First-principles data

## NbCaB4 (No. 191)
GGA-PBEsol results
magnetization M: 0.0 μB/atom

## water (H2O) (No. 63)
r²SCAN+rVV10 results
magnetization M: 0.0 μB/atom

## TaCsSe3 (No. 36)
r2SCAN meta-GGA results
magnetization M: 0.0 μB/atom

## Cs3Pt2Ge2Cl (Cmcm)
r²SCAN+rVV10 results
magnetization M: 0.0 μB/atom

## Ti4Mo2TcAg (P4mm)
GGA-PBE results
magnetization M: 0.0 μB/atom

## Sn2Pd3Mg3Ge (No. 44)
r2SCAN meta-GGA results
magnetization M: 0.0 μB/atom

## Ta2BeB2 (P4/mbm)
r2SCAN meta-GGA results
magnetization M: 0.0 μB/atom

## Bi6LiTe2 (No. 164)
GGA-PBEsol results
magnetization M: 0.0 μB/atom

## aluminum oxybromide (AlOBr) (No. 45)
r²SCAN+rVV10 results
magnetization M: 0.0 μB/atom

## silver cyanide (AgCN) (No. 160)
r2SCAN meta-GGA results
magnetization M: 0.0 μB/atom

## SrPo6Te2 (P4/nmm)
r2SCAN meta-GGA results
magnetization M: 0.0 μB/atom

## CaAgCl3 (R3c)
r²SCAN+rVV10 results
magnetization M: 0.0 μB/atom